According to r2SCAN, NaLaCo4O8 in F-43m has an electron effective mass of 1.17 mₑ.
At the r2SCAN level, Ba3Cu6SiGe2 in C2/c shows a calculated bandgap energy of 0.0 eV.